DFT results

[r2SCAN] Li2ErSbS4 (space group No. 10): volume = 20.2 Å³ per atom
[r2SCAN] Hf2MoCr3 (space group No. 166): states at Fermi level with spin-orbit coupling = 0.57 per eV per atom
[r2SCAN] LaCuGa4 (space group No. 63): interband ε2 (3 eV) = 13, interband ε2 (5 eV) = 6.7
[r2SCAN] Ag4Al7 (space group No. 1): elastic constant (C45) = 10.5 GPa, elastic constant (C46) = 11.1 GPa, elastic constant (C56) = -1.0 GPa
[r2SCAN] Cu2Cr3HfSe8 (space group No. 166): band centre from the Fermi level (filled shells, Se 4p) = -3.06 eV
[r2SCAN] La5Ge2C2 (space group Pbam): mean Bader charge (La) = 1.28 e, mean Bader charge (Ge) = -1.91 e, mean Bader charge (C) = -1.30 e
[r2SCAN] MnNi14Ir (space group No. 38): electrons per atom (filled shells, Mn 3d) = 5.7, band centre from the Fermi level (filled shells, Mn 3d) = -2.78 eV, electrons per atom (filled shells, Ni 3d) = 8.8, band centre from the Fermi level (filled shells, Ni 3d) = -2.29 eV, electrons per atom (filled shells, Ir 5d) = 8.1, band centre from the Fermi level (filled shells, Ir 5d) = -3.66 eV
[r2SCAN] Y7GaS5 (space group Cmcm): band centre from the Fermi level (filled shells, S 3p) = -5.41 eV
[r2SCAN+rVV10] Rb2AgBi (space group No. 63): electrons per atom (filled shells, Rb 4p) = 6.0, band centre from the valence band top (filled shells, Rb 4p) = -12.00 eV, electrons per atom (filled shells, Ag 4d) = 9.9, band centre from the valence band top (filled shells, Ag 4d) = -3.80 eV, electrons per atom (filled shells, Bi 6s) = 1.8, band centre from the valence band top (filled shells, Bi 6s) = -9.63 eV
[r2SCAN] Ti3AuGa2 (space group No. 123): volume = 15.9 Å³ per atom
[r2SCAN] Sc6ZnIn3 (space group No. 11): calculated band gap = 0.00 eV
[r2SCAN+rVV10] Eu5In2Sb6 (space group No. 55): states at the Fermi level per eV per atom of its element (Eu 5d) = 0.11, states at the Fermi level per eV per atom of its element (Eu 4f) = 0.35, states at the Fermi level per eV per atom of its element (In 5s) = 0.019, states at the Fermi level per eV per atom of its element (In 5p) = 0.037, states at the Fermi level per eV per atom of its element (Sb 5s) = 0.009, states at the Fermi level per eV per atom of its element (Sb 5p) = 0.096